First-principles data

* boron on the silicon site near the Si₃N₄/silicon(001) interface, located in Si, interface 1 at a distance of 0.7 Å: TASK (remark: one site in one model; includes a wider rearrangement of the stack; the same calculation in HSE06 missed its lab check) ε(+1/0) − E_VBM, Si 0.13 eV, ε(0/-1) − E_VBM, Si 0.15 eV
* vanadium aluminium carbide (P6₃/mmc), N bound to the C vacancy: r²SCAN (remark: not checked against measurements) common logarithm of the vacancy content per matrix atom that puts half of the N in N–vacancy complexes at 100 °C -42.7, common logarithm of the vacancy content per matrix atom that puts half of the N in N–vacancy complexes at 400 °C -24.0, common logarithm of the vacancy content per matrix atom that puts half of the N in N–vacancy complexes at 800 °C -15.3
* non-crystalline Ga-Zn oxide of metal composition Ga:Zn = 1:1, O atom (bonded to 3 Ga; 3.01 Å from the defect) at interstitial H (charge -1; as a hydroxyl; nearest metals Zn at 2.6 Å, Ga at 2.6 Å, Zn at 2.7 Å, Zn at 2.8 Å and Ga at 2.9 Å): HSE06 on r2SCAN geometries (remark: such values missed their lab check; a learned potential made the glass; metals trap two of the electrons) electric quadrupole coupling constant C_Q of the O-17 nucleus 5.66 MHz
* gaseous VHEt3, name: triethylhydridovanadium: ωB97X-D3(BJ) zero-point energy E_ZP 5.377 eV
* bare CoSi2(111), ending in a Si-Co-Si trilayer, ordered monolayer of the phosphonic acid C8H19O3P (R-PO(OH)2 → RPO3H* + ½ H2, R = octyl), 3.28 molecules per nm², 2 per cell: BEEF-vdW on rev-vdW-DF2 geometries (remark: not checked against measurements) work function of the bare surface 5.37 eV
* AlN(101̄0) passivated with one OH group on every outermost Al and one H atom on every outermost N, band of the O-H stretch of weakly hydrogen-bonded OH bonded to Al (4 modes per cell) at the reacting site before the step O-H* + HfCl4 → O-HfCl3* + HCl, slab model with a cell area of 0.9 nm²: rev-vdW-DF2 intensity-weighted mean harmonic frequency 3617 cm⁻¹
* periclase (magnesium monoxide), complex of Ti on the Mg site and F on the O site, charge 0, spin 3/2, about Cs symmetry, nucleus: O with 6 Mg at 2.09 to 2.14 Å, 4.58 Å from the atom with the most spin, mean of 2 alike: r2SCAN on HSE06 geometries C_Q(¹⁷O) 0.41 MHz, Voronoi atomic spin population ρ 0.002 electrons
* zinc-blende gallium monoarsenide, complex of a Ga vacancy and an As-on-Ga antisite defect, charge 0, spin 1/2, about C1 symmetry, nucleus: As with 3 Ga at 2.41 to 2.45 Å, 3.67 Å from the atom with the most spin: HSE (remark: probably depends on the cell's size) C_Q(⁷⁵As) -49.6 MHz, η 0.14, Voronoi atomic spin population ρ 0.049 electrons, local s-channel spin population (PAW-sphere projection) 0.005 electrons, local p-channel spin population (PAW-sphere projection) 0.024 electrons, atomic d spin population ρ_d (PAW sphere) 0.001 electrons
* amorphous 1:4:1 indium-gallium-zinc oxide, Zn atom (bonded to 4 O; 3.22 Å from the defect) at interstitial H (charge -1; as a hydroxyl; nearest metals Zn at 2.7 Å, In at 2.7 Å, In at 3.1 Å, Zn at 3.2 Å and Ga at 3.3 Å): r²SCAN (remark: such values missed their lab check; a learned potential made the glass; metals trap two of the electrons, and in HSE06 such forms are almost never as stable as charge +1) C_Q(⁶⁷Zn) 17.3 MHz, quadrupole asymmetry parameter η 0.73
* bare Pt(111) slab, surface Pt atom (bonded to 9 Pt, and to C of the adsorbate; 0.1 Å above the adsorbate-free surface's top heavy atom; one of 2 alike) beside intact adsorbed acetylacetone (enol), adsorption density 0.94 nm⁻²: PBEsol ΔSCF on r2SCAN+rVV10 geometries (remark: its lab check passed, but had no case like this) Pt 4f7/2 core-level binding energy relative to E_F (calibrated against one experimental peak) 71.26 eV, Pt 4f7/2 binding energy shift relative to the substrate peak 0.19 eV
* α-cristobalite SiO2(101) with 4.9 single silanols per nm², reaction O-SiHCl2* + NH3 → O-SiCl2(NH2)* + H2 (co-reactant's ligand exchange; following O-H* + SiHCl3 → O-SiHCl2* + HCl; the grafted Si is bonded to one O of the surface), 1.63 nm² cell: transition-state theory on HSE06-D3(BJ)//r2SCAN+rVV10 with a CCSD(T) cluster correction (remark: r2SCAN+rVV10 missed its lab check on barriers) log10 of the barrier-crossing rate in s⁻¹ per vacant site from the gas phase at 100 °C and 1 Torr -12.9, log10 of the barrier-crossing rate in s⁻¹ per vacant site from the gas phase at 200 °C and 1 Torr -10.0, log10 of the barrier-crossing rate in s⁻¹ per vacant site from the gas phase at 300 °C and 1 Torr -8.1, log10 of the barrier-crossing rate in s⁻¹ per vacant site from the gas phase at 400 °C and 1 Torr -6.8, log10 surface reaction rate constant (s⁻¹, from the adsorbed state, 100 °C) -8.8, log10 surface reaction rate constant (s⁻¹, from the adsorbed state, 200 °C) -4.4
* gas-phase ligand exchange Rh(EtCp)(CO)2 + Al(CH3)3 → Rh(CH3)(CO)2 + Al(EtCp)(CH3)2: ωB97M-V//ωB97X-D3(BJ) Eckart transmission coefficient for the highest-energy transition state at 100 °C 1, Eckart transmission coefficient for the highest-energy transition state at 200 °C 1, Eckart transmission coefficient for the highest-energy transition state at 300 °C 1, Eckart transmission coefficient for the highest-energy transition state at 400 °C 1